DFT results

vanadium(IV) telluride, two-dimensional structure by LDA (remark: doubtful) => net moment 0.0 μB per atom
PbF2 (P41212), on the lattice of SnF2 by PBEsol => mean distance to the nearest neighbour 2.340 Å, mean distance from the Pb site to its 4 nearest neighbours 2.366 Å